DFT results

Calculations on rhenium on the silicon site in 4H-SiC (4H polytype, hexagonal (h) Si site, charge +1, 2 unpaired electrons) with DFT (PBEsol) (remark: from a small supercell, whose images affect the defect strongly) yield an on-site force constant of Re (softest direction) of 28.3 eV/Å², an on-site force constant of Re (intermediate direction) of 28.3 eV/Å² and an on-site force constant of Re (stiffest direction) of 28.6 eV/Å².